DFT results

[Ge(C3H2O4)2(OH)2]²⁻ in aqueous solution, octahedral, singlet, ligand bound by 4 carboxyl O; ligand, in any protonation state: malonate
functional: ωB97M-V/SMD//B3LYP-D4 with no outer waters
IAO-derived charge on the germanium atom: 1.68 e
mean intrinsic atomic orbital charge per malonate ligand: -1.31 e
average intrinsic atomic orbital (IAO) charge per OH ligand: -0.53 e
most positive H atomic charge (IAO): 0.393 e

aqueous [Ge(C2O4)2(OH)2]²⁻, octahedral, singlet, ligand bound by 4 carboxyl O; ligand, in any protonation state: oxalate
functional: ωB97M-V/SMD//B3LYP-D4 with no outer waters
IAO-derived charge on the germanium atom: 1.70 e
mean intrinsic atomic orbital charge per oxalate ligand: -1.34 e
average intrinsic atomic orbital (IAO) charge per OH ligand: -0.51 e
most positive H atomic charge (IAO): 0.399 e

[Ge(HPO4)(H2PO4)(OH)3(H2O)]²⁻ in aqueous solution, octahedral, singlet, ligand bound by 2 phosphoryl O, protonated at phosphoryl O ×3; ligand, in any protonation state: phosphate
functional: ωB97M-V/SMD//B3LYP-D4 with no outer waters
IAO-derived charge on the germanium atom: 1.68 e
partial charge of the coordinated HPO4 group in the intrinsic atomic orbital basis: -1.35 e
partial charge of the coordinated H2PO4 group in the intrinsic atomic orbital basis: -0.92 e
average intrinsic atomic orbital (IAO) charge per OH ligand: -0.51 e
IAO charge on the water ligand: 0.11 e
most positive H atomic charge (IAO): 0.426 e